Compound  Space group  System  Method  Remark  Result
the gas-phase dissociation MoI⁺ → Mo + I⁺  -  -  ωB97M-V//ωB97X-D3(BJ)  not checked against measurements; includes a large, rough spin-orbit shift  fragmentation energy at 0 K 5.05 eV
zinc-blende CdS  -  P$_{\mathrm{S}}$  DD-RSH-CAM  a charge may not be stable; this method missed its lab check  (3+/2+) defect level above the top of the valence band 0.16 eV; (3+/2+) defect level below the bottom of the conduction band 2.52 eV; (2+/1+) defect level above the top of the valence band 0.76 eV; (2+/1+) defect level below the bottom of the conduction band 1.92 eV; (1+/0) defect level above the top of the valence band 0.99 eV; (1+/0) defect level below the bottom of the conduction band 1.69 eV
decomposition of surface-bound BH$_{2}$ to surface-bound BH and hydrogen adatom on Ni(111)  -  -  rev-vdW-DF2  not checked against measurements  energy change of the surface reaction, each species adsorbed on its own -0.22 eV
transition state of the gas-phase abstraction Pt(acac)2 + OH → Pt(CH3C(O)CHC(CH2)O)(acac) + H2O  -  doublet path; acac: acetylacetonate  ωB97X-D3(BJ)  -  imag. freq. (abs. value) 1346 cm⁻¹; additional inter-reactant C–O bond distance 2.49 Å; Mayer bond order (MBO) of the additional C–O bond linking the reactants 0.13; Σq_Hirshfeld (atoms of reactant 1) 0.10 e; integrated spin density on the atoms of reactant 1 0.40
a-SiO$_{2}$ slab with 4.1 surface OH per nm²  -  reaction O-H* + Hf(MeCp)2Me(OMe) → O-Hf(MeCp)2Me* + MeOH (Hf(MeCp)2Me(OMe) = methoxo(methyl)bis(methylcyclopentadienyl)hafnium) at a full inhibitor layer of butylphosphonic acid (bound by BuPO3H2 + OH* → PC4H10O3* + H2O; 3.4 per nm²), less one molecule per cell,, 1.45 nm² cell, gas at 10 Pa  transition-state theory on rev-vdW-DF2//r2SCAN+rVV10  not checked against measurements; a spectator ligand has slipped on or left its metal; from a constrained structure, not a true saddle; one patch of a glass that a learned potential made; the slab has a lower form; with estimated vibrations  log10(k/s⁻¹) from the adsorbed state at 250 °C -5.7
InGaZnO$_{4}$ (amorphous)  -  In atom (neighbours O at 2.07, 2.12, 2.15 and 2.28 Å; H at 1.89 Å; nearest metal Ga at 3.14 Å; 1.89 Å from the defect) at interstitial H (charge -1; as H on metal; nearest metals In at 1.9 Å, In at 2.0 Å, Ga at 3.2 Å, Ga at 3.3 Å and Ga at 3.4 Å)  r2SCAN  such values missed their lab check, which had only other elements; a learned potential made the glass; usually not the lowest form at this charge; includes a lasting rearrangement of the glass; the sign means little, as η is near 1  ¹¹⁵In NQCC (C_Q) -171 MHz; asymmetry η$_{Q}$ of the quadrupole coupling tensor 0.95
Si vacancy near the interface of coherently strained Si$_{0.75}$Ge$_{0.25}$ on a Si(001) substrate  -  0.7 Å into the Si from interface 1, at a site bonded to 4 Si  HSE06  one site in one model; a nearby site is lower; a lower state of another sort isn't counted; this method missed its lab check  Franck–Condon (vertical) charge transition level, 0 → -1, above the Si$_{0.75}$Ge$_{0.25}$ valence band edge 0.68 eV; relaxation energy after the vertical transition from charge 0 to -1 0.22 eV; Franck–Condon (vertical) charge transition level, -1 → 0, above the Si$_{0.75}$Ge$_{0.25}$ valence band edge 0.31 eV; relaxation energy after the vertical transition from charge -1 to 0 0.15 eV; mass-weighted distortion ΔQ (0/-1) 3.5 amu^½ Å
diamond cubic Si  -  Ta$_{\mathrm{i}}$, charge +1, spin 1, about C3v symmetry, nucleus: Si with 4 Si at 2.33 to 2.44 Å and 1 Ta at 2.49 Å, 2.49 Å from the atom with the most spin, mean of 3 alike  PBEsol on HSE06 geometries  the ground state is unsure; sensitive to the k-mesh; the isotropic part lacks core polarization  Fermi-contact hyperfine coupling a for silicon-29 -5.85 MHz; ²⁹Si dipolar hyperfine coupling T (A∥ = a$_{iso}$ + 2T) 0.73 MHz
intermediate minimum on the potential energy surface for the gas-phase ligand exchange SnCl$_{2}$ + BH$_{3}$ → SnHCl + BH$_{2}$Cl  -  singlet, with both the old and the new bonds  ωB97X-D3(BJ)  -  distance between the Sn and Cl atoms whose bond is broken in the reaction 2.51 Å; Sn-Cl MBO (bond broken on reaction) 0.56; distance between the B and H atoms whose bond is broken in the reaction 1.29 Å; B-H MBO (bond broken on reaction) 0.63; Sn–H distance (bond formed in the reaction) 2.02 Å; Sn–H Mayer BO (bond made in the reaction) 0.33
Cu  Fm-3m  helium diffusing interstitially  RPBE + harmonic transition-state theory on rescaled r2SCAN geometries and vibrations  not checked against measurements; rough, as the barrier is comparable to kT; most of the impurity would be trapped at vacancies, so a measured diffusivity would be lower  base-10 logarithm of the diffusivity D (m²/s) at 100 °C -7.4; base-10 logarithm of the diffusivity D (m²/s) at 400 °C -7.1; base-10 logarithm of the diffusivity D (m²/s) at 800 °C -6.9; activation energy for diffusion from the Arrhenius slope at 400 °C 0.05 eV; log₁₀[D₀/(m² s⁻¹)] at 400 °C -6.7
gas-phase dissociative ionization e⁻ + GaMe2(NEt2) → GaMe(NEt2) + CH3⁺ + 2 e⁻  -  -  PBE0-D3(BJ)//ωB97X-D3(BJ)  not checked against measurements  E$_{th}$ (thermochemical, 0 K) 13.17 eV
HfO$_{2}$  -  recoil event initiated on the oxygen sublattice, monoclinic baddeleyite structure, axes a < b < c, β = 99°, bonded to 3 Hf, 192-atom cell at 0 K, kicked along [-1 -0.35 0.36], 68° from pointing at a bonded neighbour, on a line that passes 0.8 Å from the Hf atom 3.5 Å ahead, one trajectory after a recoil of 35.7 eV  r2SCAN molecular dynamics  -  distance of the primary knock-on atom (PKA) from its initial position at 312.26 fs 3.52 Å; distance of the primary knock-on atom (PKA) from its initial position at 469.75 fs 3.51 Å